Calculated properties

compound	space group	functional	remark	result	experimental value
InHf2N	P63/mmc	r2SCAN meta-GGA	without scattering by electrons; metallic, and in good metals electrons carry most of the heat; the lattice part leaves out scattering by electrons, so may be too high	κ_el at 300 K from the Wiedemann–Franz relation 31.00 W/mK; r2SCAN phonon thermal conductivity in the a direction at 300 K from Boltzmann transport theory 21.57 W/mK; r2SCAN lattice thermal conductivity κ_L in the b direction at 300 K from the phonon Boltzmann equation 21.57 W/mK; c-axis lattice thermal conductivity at 300 K from the Boltzmann transport equation with r2SCAN 11.31 W/mK; κ_L (avg., isotopically pure, 300 K, r2SCAN-BTE) 19.20 W/mK; phonon thermal conductivity κ_ph in the direction where it is highest, from the Boltzmann equation with r2SCAN at 300 K 21.57 W/mK	-
GaMg3N	Pm-3m	Boltzmann equation in r²SCAN	without scattering by electrons; metallic, and in good metals electrons carry most of the heat; the lattice part leaves out scattering by electrons, so may be too high	Wiedemann–Franz estimate of the electron thermal conductivity in r2SCAN at 300 K 55.00 W/mK; ratio of maximum to minimum directional lattice thermal conductivity at 300 K from the Boltzmann transport equation with the r2SCAN functional 1.00; κ_lat along the lowest-conductivity axis (T = 300 K, r²SCAN) 7.90 W/mK; Tr(κ_L)/3 at 300 K from DFT (r2SCAN) and the Boltzmann transport equation 7.93 W/mK	-
NiAs-type AlP	-	Boltzmann equation in the hybrid HSE06	without scattering by electrons; metallic, and in good metals electrons carry most of the heat; the lattice part leaves out scattering by electrons, so may be too high	Wiedemann–Franz estimate of the electron thermal conductivity in r2SCAN at 300 K 21.00 W/mK; ratio of κ_L along the most conductive direction to that along the least conductive at 300 K (Boltzmann transport, HSE06) 1.38; phonon thermal conductivity κ_ph in the direction where it is lowest, from the Boltzmann equation with HSE06 at 300 K 6.80 W/mK; average lattice thermal conductivity at 300 K (HSE06) 7.7 W/mK	AlP (cubic, F-43m): thermal conductivity 92 W/(m K)
Nb3N2	R-3c	r2SCAN meta-GGA	without scattering by electrons; metallic, and in good metals electrons carry most of the heat; the lattice part leaves out scattering by electrons, so may be too high	κ_el at 300 K from the Wiedemann–Franz relation 16.00 W/mK; r2SCAN phonon thermal conductivity in the a direction at 300 K from Boltzmann transport theory 57.94 W/mK; r2SCAN lattice thermal conductivity κ_L in the b direction at 300 K from the phonon Boltzmann equation 57.94 W/mK; c-axis lattice thermal conductivity at 300 K from the Boltzmann transport equation with r2SCAN 57.30 W/mK; κ_L (avg., isotopically pure, 300 K, r2SCAN-BTE) 57.78 W/mK; phonon thermal conductivity κ_ph in the direction where it is highest, from the Boltzmann equation with r2SCAN at 300 K 57.94 W/mK	-
ScTe2	Immm	Boltzmann equation in r²SCAN+U+rVV10	without scattering by electrons; metallic, and in good metals electrons carry most of the heat; the lattice part leaves out scattering by electrons, so may be too high	Wiedemann–Franz estimate of the electron thermal conductivity in r2SCAN at 300 K 18.00 W/mK; r2SCAN+U BTE phonon thermal conductivity κ_ph in the direction of poorest heat conduction at 300 K 2.51 W/mK; κ_L,max/κ_L,min at 300 K from the r²SCAN+U phonon BTE 1.27; average κ_L at 300 K (r2SCAN+U+vdW) 2.7 W/mK	-
FeB-type HfSi	Pnma	r2SCAN meta-GGA	metallic, and in good metals electrons carry most of the heat	κ_el at 300 K from the Wiedemann–Franz relation 41.00 W/mK; Debye sound velocity 3.53 km s⁻¹; max. P-wave velocity V_P over all directions 5.87 km s⁻¹; slowest speed of sound in any crystal direction 2.64 km s⁻¹; polycrystalline acoustic impedance 55.3 MRayl; amorphous limit of the lattice thermal conductivity at 300 K from the Cahill model 0.89 W/mK	-
ZrTe4	P4/mcc	r²SCAN+rVV10	without scattering by electrons; metallic, and in good metals electrons carry most of the heat; the lattice part leaves out scattering by electrons, so may be too high	Wiedemann–Franz estimate of the electron thermal conductivity in r2SCAN at 300 K 8.10 W/mK; r2SCAN phonon thermal conductivity in the a direction at 300 K from Boltzmann transport theory 3.83 W/mK; r2SCAN lattice thermal conductivity κ_L in the b direction at 300 K from the phonon Boltzmann equation 3.83 W/mK; c-axis lattice thermal conductivity at 300 K from the Boltzmann transport equation with r2SCAN 6.26 W/mK; κ_L (avg., isotopically pure, 300 K, r2SCAN-BTE) 4.72 W/mK; phonon thermal conductivity κ_ph in the direction where it is highest, from the Boltzmann equation with r2SCAN at 300 K 6.26 W/mK	-
Ge3Te4	R-3m	Boltzmann equation in r²SCAN+rVV10	without scattering by electrons; metallic, and in good metals electrons carry most of the heat; the lattice part leaves out scattering by electrons, so may be too high	Wiedemann–Franz estimate of the electron thermal conductivity in r2SCAN at 300 K 10.00 W/mK; lattice thermal conductivity along the least conductive direction at 300 K (dispersion-corrected r2SCAN) 0.567 W/mK	-
HfTe4	P4/mcc	Boltzmann equation in r²SCAN	without scattering by electrons; metallic, and in good metals electrons carry most of the heat; the lattice part leaves out scattering by electrons, so may be too high	Wiedemann–Franz estimate of the electron thermal conductivity in r2SCAN at 300 K 9.30 W/mK; κ_L,max/κ_L,min (r2SCAN, 300 K) 1.63; κ_lat along the lowest-conductivity axis (T = 300 K, r²SCAN) 2.46 W/mK; Tr(κ_L)/3 at 300 K from DFT (r2SCAN) and the Boltzmann transport equation 2.97 W/mK	-
Sc2SiS	Cmcm	Boltzmann equation in r²SCAN	without scattering by electrons; metallic, and in good metals electrons carry most of the heat; the lattice part leaves out scattering by electrons, so may be too high	Wiedemann–Franz estimate of the electron thermal conductivity in r2SCAN at 300 K 19.00 W/mK; ratio of maximum to minimum directional lattice thermal conductivity at 300 K from the Boltzmann transport equation with the r2SCAN functional 2.05; r2SCAN BTE phonon thermal conductivity κ_ph in the direction of poorest heat conduction at 300 K 9.89 W/mK; Tr(κ_L)/3 at 300 K from DFT (r2SCAN) and the Boltzmann transport equation 16.38 W/mK; average lattice thermal conductivity at 300 K for a grain size of 20 nm (r2SCAN) 6.05 W/mK	-
GeAsTe3	P21/m	Boltzmann equation in r²SCAN+rVV10	without scattering by electrons; metallic, and in good metals electrons carry most of the heat; the lattice part leaves out scattering by electrons, so may be too high	Wiedemann–Franz estimate of the electron thermal conductivity in r2SCAN at 300 K 5.20 W/mK; ratio of maximum to minimum directional lattice thermal conductivity at 300 K from the Boltzmann transport equation with the r2SCAN functional 2.95; r2SCAN BTE phonon thermal conductivity κ_ph in the direction of poorest heat conduction at 300 K 0.37 W/mK; Tr(κ_L)/3 at 300 K from DFT (r2SCAN) and the Boltzmann transport equation 0.77 W/mK	-
Sn5Te6	R-3m	Boltzmann equation in the hybrid HSE06+D3	without scattering by electrons; metallic, and in good metals electrons carry most of the heat; the lattice part leaves out scattering by electrons, so may be too high	Wiedemann–Franz estimate of the electron thermal conductivity in r2SCAN at 300 K 6.70 W/mK; average lattice thermal conductivity at 300 K (HSE06) 2.64 W/mK	-